DFT results

At the PBEsol ΔSCF on r2SCAN+rVV10 geometries level, a surface Al atom (bonded to 6 Ru and 4 Al, and to I of the adsorbate; 0.1 Å below the adsorbate-free surface's top heavy atom; one of 2 alike) beside intact adsorbed SiI4 on RuAl(110) (clean surface) (coverage 1.00 × 10¹⁴ cm⁻²) (remark: its lab check passed, but had no case like this; at best metastable, as a reacted form is lower) shows a ΔBE(Al 2p3/2) vs. the substrate peak of 0.32 eV.
According to HSE06 ΔSCF on r2SCAN+rVV10 geometries, a surface Al atom (bonded to 3 N and 2 F; 1.7 Å below the adsorbate-free surface's top heavy atom) beside reacted SiCl4 (split into Cl3Si (on F) and Cl (on Al)) on AlN (0001) face with adsorbed fluorine (F/top-layer Al atomic ratio = 0.75) (coverage 1.00 × 10¹⁴ cm⁻²) (remark: its lab check passed, but had no case like this; the slab has an unscreened polarization field; the slab's own field lowers the top's lines by roughly 0.55 eV against the substrate's; other products may be lower) has a ΔBE(Al 2p3/2) vs. the substrate peak of 0.93 eV.
At the HSE06 ΔSCF on r2SCAN+rVV10 geometries level, an Al atom (bonded to 2 C and Cl, and to N of the surface) of intact adsorbed AlMe2Cl on NH2/NH-terminated a-Si3N4 (4.3 NH2 nm⁻², 4.3 NH nm⁻²) (coverage 0.86 × 10¹⁴ cm⁻²) (remark: not checked against measurements; one small patch, and a learned potential made the glass; the surface is metastable, as it has a lower form) shows an Al 2p3/2 binding energy shift relative to Al bonded to 2 C and Cl in gas-phase AlMe2Cl of -3.48 eV.
At the HSE06 ΔSCF on r2SCAN+rVV10 geometries level, an Al atom (in C4H10AlO; bonded to O and C, and to O of the surface) of reacted AlMe2(OiPr) (split into C4H10AlO (on O) and CH3 (on Si)) on amorphous SiO2 with 4.1 OH per nm² (coverage 0.69 per nm²) (remark: not checked against measurements; one small patch, and a learned potential made the glass; the surface is metastable, as it has a lower form; other products may be lower) shows an Al 2p3/2 binding energy shift vs. gaseous dimethylaluminum isopropoxide (reference Al bonded to O and 2 C) of 0.88 eV.
According to HSE06 ΔSCF on r2SCAN+rVV10 geometries, a surface Al atom (bonded to F and 4 O, and to N of the adsorbate; 1.6 Å below the adsorbate-free surface's top heavy atom) beside intact adsorbed trisilylamine on F/a-Al2O3 at 7.2 F atoms nm⁻² (coverage 0.90 × 10¹⁴ cm⁻²) (remark: its lab check passed, but had no case like this; one small patch, and a learned potential made the glass; the surface is metastable, as it has a lower form) has a ΔBE(Al 2p3/2) vs. the substrate peak of 0.54 eV.
According to PBEsol ΔSCF on r2SCAN+rVV10 geometries, an Al atom (in C4H10Al; bonded to 2 C, and to Cl of the surface) of reacted AlEt3 (split into C4H10AlCl (with Cl from the slab, with no bond to the surface) and C2H5 (on Si)) on Cl-terminated Si(100)-(2×1) (one Cl per dimer atom) (coverage 0.85 × 10¹⁴ cm⁻²) (remark: not checked against measurements; other products may be lower) has a ΔE_B(Al 2p3/2) vs. gas-phase Al(C2H5)3 (Al bonded to 3 C) of -0.22 eV.
At the RPBE ΔSCF on r2SCAN+rVV10 geometries level, a surface Al atom (bonded to 6 Ni and 2 Al, and to O of the adsorbate; 0.2 Å above the adsorbate-free surface's top heavy atom) beside intact adsorbed hexafluoroacetylacetone (enol) on NiAl(110) (clean surface) (coverage 1.08 × 10¹⁴ cm⁻²) (remark: its lab check passed, but had no case like this) shows a ΔBE(Al 2p3/2) vs. the substrate peak of 0.42 eV.
At the HSE06 ΔSCF on r2SCAN+rVV10 geometries level, an Al atom (bonded to 3 N) of gaseous tris(diethylamido)aluminium (Al(NEt2)3) (isolated molecule) (remark: its lab check passed, but lacked some of these elements) shows a XPS chemical shift of Al 2p3/2 vs. Al bonded to 3 Cl in AlCl3(g) of -4.13 eV.